[r²SCAN+rVV10] hexagonal 4H polymorph of NaNbO₃, stress-free, space group Cc (remark: not checked against measurements; functionals give different forms of the 4H hexagonal cell; the 4H hexagonal cell's phonons weren't tested): ⟨Na–X⟩ bond length = 2.370 Å, effective CN of Na atoms = 5.1, ⟨Nb–X⟩ bond length = 1.944 Å, effective CN of Nb atoms = 5
[r²SCAN+rVV10] perovskite NaTaO3, (001) film at +3% biaxial strain, space group Cc (remark: not checked against measurements): ⟨Na–X⟩ bond length = 2.613 Å, shortest Na bond length = 2.442 Å, effective CN of Na atoms = 8.4, largest Na displacement magnitude u_max from ideal positions = 0.20 Å, ⟨Ta–X⟩ bond length = 1.980 Å, shortest Ta bond length = 1.922 Å